At the r2SCAN level, Ar in an interstitial position (Ar(i)) in corundum-type gallia (remark: the guest may have taken a host atom's site; this charge state isn't settled) shows a distance from the Ar atom to its nearest neighbour, Ga (charge +4) of 2.30 Å.